Q: What does PBEsol give for CdSnO3 [R32] (+3% biaxial strain in the (0001) plane)?
A: The strain component in the direction normal to (0001) is -2.745 %.

Task: estimate the PBE+D3(BJ) result for Bi1 Sb1 Se1 Te2 [R3m].
Answer: ΔEf -0.24 eV/atom